Computed values

Within DFT-r2SCAN, Na on Cd's site next to a vacancy of Te in zinc-blende CdTe (F-43m) (charge -1) (remark: such values missed their lab check, which had only other elements) is found to have a mean initial-state Cd 3d binding energy shift of 4 atoms at 4.9 Å from the defect centre, relative to the pristine crystal of -0.37 eV and a mean initial-state Te 3d binding energy shift of 2 atoms at 5.4 Å from the defect centre, relative to the pristine crystal of -0.29 eV.